* amorphous SiO2 with 4.1×10¹⁴ OH/cm², reaction O-H* + MoCl5 → O-MoCl4* + HCl at a full inhibitor layer of CF3COOH (bound by CF3COOH + OH* → C2O2F3* + H2O; 3.4 per nm²), surface cell area 1.45 nm²: optB88-vdW//r2SCAN+rVV10 (remark: not checked against measurements; a higher saddle may lie on the way; one patch of a glass that a learned potential made; the slab has a lower form) ETS relative to the separated reactants 1.65 eV, activation barrier from the adsorbed state 2.39 eV, shift of the transition-state energy by the inhibitor, inhibited less uninhibited surface, each at its best site 2.27 eV
* clean (0001) facet of Ru, reaction HfCp(NMe2)3 → C11H22HfN3* + H* (by C-H scission; HfCp(NMe2)3 = (cyclopentadienyl)tris(dimethylamido)hafnium) at a full inhibitor layer of trimethoxy(propyl)silane (bound by Si(nPr)(OMe)3 → SiC6H15O3* + ½ H2; 1.9 per nm²), less one molecule per cell,, surface cell area 1.57 nm²: r2SCAN+rVV10 (remark: not checked against measurements) ETS relative to the separated reactants -1.36 eV, activation barrier from the adsorbed state 0.65 eV, shift of the transition-state energy by the inhibitor, inhibited less uninhibited surface, each at its best site 1.69 eV, ΔE_rxn (separated reactants → adsorbed products) -2.19 eV